Calculated properties

InGaZnO$_4$ (P2/m), $\mathrm{Zn_{Ga}}$-$\mathrm{N_{O}}$ complex, Ga and Zn ordered in rows, charge +1, spin 1/2, on the O site with 2 Ga and 2 Zn at a mean 1.99 Å, about Cs symmetry, nucleus: N with 1 O at 1.35 Å, 1 Ga at 1.88 Å and 2 Zn at 2.18 to 2.20 Å, part of the defect and with the most spin by r2SCAN on HSE06 geometries (remark: this charge is never the stable one; in a test radical the isotropic part was over 25% off the all-electron value) -> isotropic ¹⁴N hfcc 37.9 MHz, nitrogen-14 anisotropic hyperfine parameter (A∥ − a)/2 28.6 MHz